{"formula": "Pd4Sr2P3Sb", "sg": "P-4m2, #115", "case": "Pb incorporated on the Sb sublattice (Pb_{Sb}), 1 in 4", "xc": "HSE06", "substitution energy [eV]": 0.7}
{"formula": "Cu4ZnAl", "sg": "C2/m", "case": "Cd substituting for Zn, 1 in 6", "xc": "PBEsol", "substitution energy [eV]": 0.7}
{"formula": "HfSc2N3", "sg": "P-3m1, #164", "case": "C incorporated on the N sublattice (C_{N}) (next to 3 Hf and 3 Sc), 1 in 12", "xc": "r2SCAN", "substitution energy [eV]": 2.0}
{"formula": "AlAgMg2Te4", "sg": "I-42m, #121", "case": "Cd incorporated on the Al sublattice (Cd_{Al}), 1 in 5", "xc": "r2SCAN+rVV10", "substitution energy [eV]": 1.3}
{"formula": "CaH2PbO2Br2", "sg": "Cm, #8", "case": "S incorporated on the O sublattice (S_{O}) (3-fold site), 1 in 8", "xc": "LDA", "remark": "doubtful: it includes the strain energy of another functional's geometry", "substitution energy [eV]": 3.4}
{"formula": "silver indium ditelluride", "sg": "I-42d, #122", "case": "P incorporated on the In sublattice (P_{In}), 1 in 8", "xc": "vdW-DF2", "remark": "doubtful: it includes the strain energy of another functional's geometry", "substitution energy [eV]": 1.9}
{"formula": "hexagonal GaMn3", "case": "Zr incorporated on the Mn sublattice (Zr_{Mn}), 1 in 18", "xc": "r2SCAN+rVV10", "remark": "not the ground state; doubtful: it includes the strain energy of another functional's geometry", "substitution energy [eV]": 1.0}
{"formula": "rocksalt scandium monoselenide", "sg": "Fm-3m, #225", "case": "Mo incorporated on the Sc sublattice (Mo_{Sc}), 1 in 16", "xc": "r2SCAN", "remark": "doubtful", "substitution energy [eV]": 3.7}
{"formula": "L12 TiIr3", "sg": "Pm-3m", "case": "V substituting for Ti, 1 in 8", "xc": "PBEsol", "substitution energy [eV]": 0.8}
{"formula": "BiAu4Pd3", "sg": "I4/mmm, #139", "case": "Pt incorporated on the Pd sublattice (Pt_{Pd}) (next to 8 Au and 4 Pd), 1 in 15", "xc": "PBEsol", "substitution energy [eV]": 0.3}
{"formula": "Al2Ga2BAs5", "sg": "R3m, #160", "case": "Ge incorporated on the Al sublattice (Ge_{Al}) (site 2 of 2), 1 in 8", "xc": "HSE06", "remark": "doubtful: it includes the strain energy of another functional's geometry", "substitution energy [eV]": 2.1}
{"formula": "Ruddlesden–Popper Sr3Ti2O7", "sg": "I4/mmm", "case": "K substituting for Sr (12-fold site), 1 in 6", "xc": "HSE06", "remark": "doubtful: it includes the strain energy of another functional's geometry", "substitution energy [eV]": 5.5}
{"formula": "AgLaBaS3", "sg": "Cmcm, #63", "case": "Br incorporated on the S sublattice (Br_{S}) (5-fold site), 1 in 18", "xc": "r2SCAN+D3(BJ)-ATM", "substitution energy [eV]": 0.8}
{"formula": "wurtzite boron monophosphide", "case": "Li incorporated on the B sublattice (Li_{B}), 1 in 24", "xc": "MACE-MPA-0 (machine-learned potential)", "substitution energy [eV]": 1.8}
{"formula": "Ti6CSb", "sg": "R-3", "case": "As substituting for Sb, 1 in 4", "xc": "HSE06", "substitution energy [eV]": -0.3}
{"formula": "Sn7Co3", "sg": "Im-3m, #229", "case": "Sb incorporated on the Sn sublattice (Sb_{Sn}) (7-fold site), 1 in 28", "xc": "HSE06", "substitution energy [eV]": 0.3}
{"formula": "PtLaMg2", "sg": "Cmcm, #63", "case": "In incorporated on the Mg sublattice (In_{Mg}), 1 in 12", "xc": "r2SCAN", "substitution energy [eV]": -0.6}
{"formula": "Ru2B3", "sg": "P63/mmc", "case": "Br substituting for B (6-fold site), 1 in 24", "xc": "LDA", "remark": "doubtful: it includes the strain energy of another functional's geometry", "substitution energy [eV]": 6.7}
{"formula": "AuNiBi", "sg": "F-43m", "case": "Ag substituting for Ni, 1 in 8", "xc": "r2SCAN", "substitution energy [eV]": 0.3}
{"formula": "Bi2RhZr6", "sg": "P-62m, #189", "case": "Ge incorporated on the Bi sublattice (Ge_{Bi}), 1 in 6", "xc": "r2SCAN+rVV10", "substitution energy [eV]": -0.7}
{"formula": "Nb2Ba4O9", "sg": "P6_3/m, #176", "case": "Sr incorporated on the Ba sublattice (Sr_{Ba}) (site 3 of 3), 1 in 8", "xc": "SevenNet-0+D3(BJ) (machine-learned potential)", "substitution energy [eV]": -0.2}
{"formula": "Nb3Ru4In", "sg": "R-3m", "case": "Sc substituting for Nb (8-fold site), 1 in 12", "xc": "PBEsol", "substitution energy [eV]": -1.4}
{"formula": "Zr3CoSi3", "sg": "C2/m", "case": "Ta substituting for Zr (7-fold site), 1 in 18", "xc": "r2SCAN+SOC", "substitution energy [eV]": 1.2}
{"formula": "Al6Fe", "sg": "Cmcm, #63", "case": "Sn incorporated on the Fe sublattice (Sn_{Fe}), 1 in 4", "xc": "PBEsol", "substitution energy [eV]": 3.9}
{"formula": "minium (lead tetroxide)", "case": "Cr incorporated on the Pb sublattice (Cr_{Pb}) (6-fold site), 1 in 12", "xc": "HSE06", "remark": "doubtful: it includes the strain energy of another functional's geometry", "substitution energy [eV]": -2.7}
{"formula": "AgZn2AlTe4", "sg": "I-42m", "case": "In substituting for Al, 1 in 4", "xc": "HSE06", "remark": "doubtful: it includes the strain energy of another functional's geometry", "substitution energy [eV]": 0.4}
{"formula": "IrTi2Ge2", "sg": "C2/m, #12", "case": "As incorporated on the Ge sublattice (As_{Ge}) (4-fold site), 1 in 12", "xc": "PBEsol", "substitution energy [eV]": 0.1}
{"formula": "CrMo5C6", "sg": "Imm2, #44", "case": "S incorporated on the C sublattice (S_{C}) (next to 1 Cr and 5 Mo), 1 in 12", "xc": "HSE06", "substitution energy [eV]": 0.1}
{"formula": "SnInAg", "sg": "F-43m, #216", "case": "Cd incorporated on the In sublattice (Cd_{In}), 1 in 8", "xc": "r2SCAN", "substitution energy [eV]": 0.1}
{"formula": "cubic niobium stannide", "case": "Na incorporated on the Nb sublattice (Na_{Nb}), 1 in 24", "xc": "r2SCAN", "substitution energy [eV]": 1.8}
{"formula": "Bi2Si3O9", "sg": "P6_3/m, #176", "case": "Ru incorporated on the Bi sublattice (Ru_{Bi}), 1 in 4", "xc": "r2SCAN", "remark": "doubtful: the run may have ended in a false, metastable or unconverged electronic or spin state", "substitution energy [eV]": 3.8}
{"formula": "chalcopyrite magnesium germanium diphosphide", "case": "As incorporated on the Mg sublattice (As_{Mg}), 1 in 8", "xc": "HSE06", "remark": "doubtful: it includes the strain energy of another functional's geometry", "substitution energy [eV]": 3.3}